PBEsol predicts that trigonal La$_2$SSeH$_2$ [#164] has a softest optical mode frequency at q = 0 (negative if unstable) of 99.23 cm⁻¹, an orientationally averaged electronic relative permittivity ε$_r$,∞ of 8.101, an orientationally averaged refractive index in the long-wavelength limit of 2.846 and a linear birefringence (e-ray index minus o-ray index) of -0.053.
PET-OMat-S (machine-learned potential) gives tetragonal mercury cadmium zinc telluride (HgCdZn$_2$Te$_4$) [#115] a softest optical mode frequency at q = 0 (negative if unstable) of 27.77 cm⁻¹, a lattice thermal conductivity at 300 K, averaged over x, y and z of 2.063 W/m-K, a phonon thermal conductivity perpendicular to the c-axis at 300 K of 2.392 W/m-K, a phonon thermal conductivity along the c-axis at 300 K of 1.407 W/m-K and a directionally averaged lattice thermal conductivity at 300 K without isotope scattering of 2.088 W/m-K.
HSE06 gives rhombohedral zirconium ruthenium silicide (ZrRuSi$_2$) [#166] (lattice parameters set to ZrCoSi$_2$ values) a softest optical mode frequency at q = 0 (negative if unstable) of 190.6 cm⁻¹.
HSE06 gives MgIn2PbCl6 [R3] a softest optical mode frequency at q = 0 (negative if unstable) of 28.88 cm⁻¹.
HSE06 gives tetragonal Lu$_2$SrS$_2$H$_4$ [#139] a softest optical mode frequency at q = 0 (negative if unstable) of 70.46 cm⁻¹.
r²SCAN predicts that trigonal intermetallic NbVW [#164] (+3.6% shear, axes [0001] and [1$\bar{1}$00]) has a softest optical mode frequency at q = 0 (negative if unstable) of 132.0 cm⁻¹.
SG4 gives NiAs-type barium oxide (uniaxial [1$\bar{1}$00] strain of +2.4%) a softest optical mode frequency at q = 0 (negative if unstable) of 79.03 cm⁻¹, an orientationally averaged electronic relative permittivity ε$_r$,∞ of 4.675 and an orientationally averaged refractive index in the long-wavelength limit of 2.162. Experiment gives unstrained BaO (Fm-3m) an electronic permittivity of 3.9 (from n squared) and a refractive index of 1.98 (at 589.3 nm, 293 K).
r²SCAN predicts that cubic intermetallic TiMnRhSn [#216] (lattice parameters set to TiMnRhGe values) has a softest optical mode frequency at q = 0 (negative if unstable) of 261.3 cm⁻¹.
rev-vdW-DF2 gives monoclinic AsSeBr [#11] (lattice parameters set to AsSeCl values) a softest optical mode frequency at q = 0 (negative if unstable) of 72.65 cm⁻¹.
HSE06 predicts that cubic intermetallic TiPtZnIn [#216] (lattice parameters set to TiNiZnIn values) has a softest optical mode frequency at q = 0 (negative if unstable) of 127.4 cm⁻¹.
PBEsol gives B2PAs [P-4m2] (at 12 GPa) a softest optical mode frequency at q = 0 (negative if unstable) of 241.1 cm⁻¹.
PBEsol0 predicts that rhombohedral CrSbF$_6$ [#148] (lattice parameters set to MoSbF$_6$ values) (remark: doubtful: it relaxed to a cell whose proportions differ from the given one's by over 8%) has a softest optical mode frequency at q = 0 (negative if unstable) of 50.03 cm⁻¹.